Simulation summary

- HfPd5In4 [P4/mmm]: vdW-DF3-opt1 (remark: doubtful: it includes the strain energy of another functional's geometry) formation energy -0.55 eV/atom
- Ag4GeSb3 [Pm-3m]: PBEsol formation energy 0.22 eV/atom
- Ti3Ta [Imm2]: rev-vdW-DF2 (remark: doubtful: it includes the strain energy of another functional's geometry) formation energy 0.07 eV/atom
- TiPdP [Pnma]: r2SCAN (remark: doubtful: it includes the strain energy of another functional's geometry) formation energy -0.96 eV/atom
- Mg3Ag2Ga9 [C2/m]: HSE06 (remark: doubtful: it includes the strain energy of another functional's geometry) formation energy -0.08 eV/atom
- Ag3PO3 [R3c]: MACE-MPA-0 (machine-learned potential) formation energy -0.92 eV/atom
- Sb6Se4S2Te3 [P-1]: rev-vdW-DF2 formation energy -0.20 eV/atom
- LaPd3RhHg [R3m]: MACE-MPA-0 (machine-learned potential) formation energy -0.53 eV/atom
- CaHgO2 [P6_3/mmc]: MACE-MPA-0 (machine-learned potential) formation energy -1.88 eV/atom
- barium hafnium sulfide [Cmcm]: PBEsol formation energy -1.82 eV/atom
- HfNbIn [I4mm]: PET-OMAD-S (machine-learned potential) formation energy -0.06 eV/atom
- PtAl4Ge [P4/mmm]: PBEsol formation energy -0.46 eV/atom